compound, symmetry, system, method, remark, result
ZrLiSe2, P-3m1, +0.75% uniaxial strain along [0001], hybrid DFT (HSE06), -, calculated band-gap energy 0.0 eV
Sn4PtIr, P4/mmm, -, hybrid DFT (HSE06), doubtful: it includes the strain energy of another functional's geometry, E_form -0.5 eV/atom
AlB3Sb3As, Pm, -, DFT (PBEsol), -, electronic DOS in a window of about ±0.2 eV centered on the Fermi energy 0.107 states/eV per atom
Cu4ZnS4Te, I-4, -, DFT (r2SCAN), -, E_form -0.4 eV/atom